## isolated Zn adatom at the B-type step (triangular microfacet) on Ag(111)
transition-state theory on PBEsol with r2SCAN+rVV10's prefactor results
remark: the same calculation in r2SCAN+rVV10 missed its lab check on barriers
rate constant k(25 °C) per path for hops along the step's lower edge: 7.8e+07 s⁻¹
rate constant k(100 °C) per path for hops along the step's lower edge: 5.9e+08 s⁻¹
rate constant k(250 °C) per path for hops along the step's lower edge: 6e+09 s⁻¹
rate constant k(400 °C) per path for hops along the step's lower edge: 2.1e+10 s⁻¹

## lone Mn adatom at a square-microfaceted A step on Ni(111)
transition-state theory on RPBE results
remark: the same calculation in r2SCAN+rVV10 missed its lab check on barriers
rate constant k(25 °C) per path for hops along the step's lower edge: 2e+08 s⁻¹
rate constant k(100 °C) per path for hops along the step's lower edge: 1.4e+09 s⁻¹
rate constant k(250 °C) per path for hops along the step's lower edge: 1.3e+10 s⁻¹
rate constant k(400 °C) per path for hops along the step's lower edge: 4.4e+10 s⁻¹